orthorhombic AgInTeSe (space group I2₁2₁2₁, No. 24) by r2SCAN+rVV10 => electron m* (∥ c) 0.069 mₑ, m_e* along a 0.071 mₑ, electron effective mass along [010] 0.084 mₑ
TlYZnSe3 (space group Cmcm) by r2SCAN+rVV10 => m_e* along a 0.37 mₑ, electron effective mass along [010] 0.98 mₑ, electron m* (∥ c) 1.5 mₑ
monoclinic CaAgScSe₃ (space group P2₁/m, No. 11) by r2SCAN => electron effective mass at 6° from the a axis 0.36 mₑ, electron effective mass along [010] 0.45 mₑ, conduction-band effective mass at 6° from the normal to the (001) plane 2.0 mₑ
tetragonal KTbTe₄ (space group P4/nbm, No. 125) by r2SCAN+rVV10 => m_e* (∥ ab) 0.40 mₑ, electron m* (∥ c) 7.2 mₑ
C12H10MgO5S (space group C2/c) by r2SCAN+rVV10 => effective mass of electrons normal to the (100) plane 1.7 mₑ, electron effective mass along [010] 5.6 mₑ, electron m* (∥ c) 8.1 mₑ
orthorhombic Cu₂FeOCl₂ (space group Cmc2₁, No. 36) by r2SCAN+U => electron m* (∥ c) 0.42 mₑ, m_e* along a 0.54 mₑ, electron effective mass along [010] 0.70 mₑ
monoclinic Cs₅KF₆ (space group C2/m, No. 12) by r2SCAN => electron effective mass at 8° from the normal to the bc plane 0.44 mₑ, electron effective mass along [010] 0.45 mₑ, m_e* at 8° from c 0.46 mₑ
tetragonal YBi₂O₄Cl (space group P4/mmm, No. 123) by r2SCAN => m_e* (∥ ab) 0.25 mₑ, electron m* (∥ c) 0.46 mₑ
triclinic C₁₂H₁₃O₉Rb (space group P1̄, No. 2) by r2SCAN+rVV10 => electron effective mass at 12° from [101̄] 4.0 mₑ, electron effective mass at 6° from [101] 25 mₑ
tetragonal Ta₄Co₅As₅ (space group I4̄, No. 82) by r2SCAN => m_e* (∥ ab) 1.8 mₑ, electron m* (∥ c) 1.5 mₑ
YbTaO4 (space group C2/c) by r2SCAN => m_e* at 4° from c 20 mₑ
monoclinic KLiCuBr₃ (space group C2/m, No. 12) by r2SCAN+rVV10 => m_e* at 6° from c 0.34 mₑ, electron effective mass at 6° from the normal to the bc plane 0.41 mₑ, electron effective mass along [010] 0.42 mₑ
monoclinic RuSbAs (space group P2₁/c, No. 14) by r2SCAN => electron m* (∥ c) 0.55 mₑ, effective mass of electrons normal to the (100) plane 0.62 mₑ, electron effective mass along [010] 2.1 mₑ
monoclinic Ca₃Th₂ZrP₆ (space group C2/m, No. 12) by r2SCAN => electron effective mass along [010] 0.23 mₑ, electron effective mass at 9° from [101] 0.24 mₑ, electron effective mass at 9° from [101̄] 0.34 mₑ
UTa2O8 (space group C2/m) by r2SCAN => electron effective mass along [010] 20 mₑ
triclinic C₁₄H₁₉BF₂O₃ (space group P1̄, No. 2) by r2SCAN+rVV10 => m_e* along a 3.9 mₑ
monoclinic NaGeS₂ (space group P2/m, No. 10) by r2SCAN => electron effective mass along [010] 0.16 mₑ, electron effective mass at 7° from the normal to the bc plane 0.57 mₑ, m_e* at 7° from c 0.87 mₑ
monoclinic C₁₃H₁₂N₂O₂ (space group Cc, No. 9) by r2SCAN+rVV10 => electron effective mass along [010] 7.2 mₑ
monoclinic C₁₀H₁₁CoNO₈ (space group P2₁, No. 4) by r2SCAN+rVV10 => m_e* along a 13 mₑ
Cu2HfTe2S (space group C2/m) by r2SCAN => electron effective mass along [010] 0.44 mₑ, electron effective mass at 3° from the normal to the bc plane 1.3 mₑ, m_e* at 3° from c 3.4 mₑ
monoclinic LiAgInF₅ (space group C2/c, No. 15) by r2SCAN => electron effective mass at 10° from the normal to the bc plane 0.54 mₑ, electron effective mass along [010] 0.59 mₑ, m_e* at 10° from c 0.63 mₑ
rhombohedral YCuSc₄S₈ (space group R3m, No. 160) by r2SCAN => m_e* (∥ ab) 0.73 mₑ, electron m* (∥ c) 0.76 mₑ
Na2SrVCl6 (space group R3) by r2SCAN+U+rVV10 => m_e* (∥ ab) 7.2 mₑ, electron m* (∥ c) 6.3 mₑ
tetragonal MgMnTe₂ (space group P4̄m2, No. 115) by r2SCAN+rVV10 => m_e* (∥ ab) 1.3 mₑ, electron m* (∥ c) 5.8 mₑ
triclinic CaNbO₄ (space group P1̄, No. 2) by r2SCAN => m_e* at 13° from c 1.8 mₑ, electron effective mass at 26° from the normal to the bc plane 2.6 mₑ, conduction-band effective mass 30° off the ac-plane normal 7.8 mₑ
monoclinic Y₂MgHfO₆ (space group P2₁/c, No. 14) by r2SCAN => electron effective mass at 12° from the normal to the bc plane 0.96 mₑ, electron effective mass along [010] 1.2 mₑ, m_e* at 12° from c 2.0 mₑ
monoclinic K₂Sc₂PuS₆ (space group C2/m, No. 12) by r2SCAN+rVV10 => electron effective mass along [010] 3.4 mₑ, m_e* along a 11 mₑ
trigonal Rb₂PtAs₂S₆ (space group P3̄, No. 147) by r2SCAN+rVV10 => m_e* (∥ ab) 0.75 mₑ, electron m* (∥ c) 21 mₑ
RbK(N3)2 (space group I422) by r2SCAN => m_e* (∥ ab) 0.95 mₑ, electron m* (∥ c) 2.7 mₑ
tetragonal Li₂PaUN₄ (space group I4̄m2, No. 119) by r2SCAN => m_e* (∥ ab) 4.5 mₑ, electron m* (∥ c) 4.2 mₑ
C10H17N3O5S (space group P21) by r2SCAN+rVV10 => electron effective mass along [010] 8.1 mₑ, electron effective mass at 14° from the a axis 8.3 mₑ, conduction-band effective mass at 14° from the normal to the (001) plane 29 mₑ
rhombohedral Ca₂TmBiO₆ (space group R3, No. 146) by r2SCAN => m_e* (∥ ab) 0.69 mₑ, electron m* (∥ c) 0.62 mₑ